Calculated properties

ordered HfTe0.5Se0.5S4 (space group P-1, No. 2)
functional: r²SCAN+D3(BJ)+SOC
effective mass of electrons: 0.22 m_0

Sn$_{2}$Se$_{2}$S (space group Pm)
functional: r²SCAN+rVV10
V/N: 25.1 Å3/atom

GaAlNAs (space group Cc)
functional: DFT (PBEsol)
remark: without LO-TO splitting
top zone-centre optical mode: 652 1/cm

Ca2ZnSnN (space group P4/mmm)
functional: MACE-MPA-0 (machine-learned potential)
remark: without LO-TO splitting
top zone-centre optical mode: 734 1/cm

InMgNiRh (space group Pmmm)
functional: HSE06 hybrid DFT
density of states within about 0.4 eV of the Fermi energy: 0.237 states/eV per atom
maximum phonon frequency at Γ (simulation cell): 319.3 1/cm

Zn$_{2}$AgV (space group P4/mmm)
functional: WC
computed band gap: 0.00 eV

CuBC$_{4}$N$_{4}$ (space group P-43m), -1.5% strain applied along the [001] axis
functional: DFT (PBEsol)
computed band gap: 3.30 eV

PbNi$_{2}$Pt (space group I-4m2)
functional: r2SCAN meta-GGA
E$_{form}$: 0.09 eV/atom